amorphous phase of InGaZnO4 (3 K/ps quench), O vacancy (charge +1; the missing O was bonded to 1 In, 1 Ga and 2 Zn; nearest metals Ga at 1.8 Å, Zn at 1.9 Å, In at 2.5 Å, Zn at 2.8 Å and Ga at 3.6 Å) / r²SCAN (remark: not checked against measurements; a learned potential made the glass; it may ionize in a larger cell; this form is never the stable one in HSE06) / rms EPR linewidth ΔB_rms (whole pattern, In, Ga and H hyperfine structure) 102.0 mT / standard deviation σ of the entire In, Ga and H hyperfine pattern in ESR after removing the nucleus with the largest contribution 30.7 mT / spin participation ratio (as a fraction of a cell of about 170 atoms) 0.041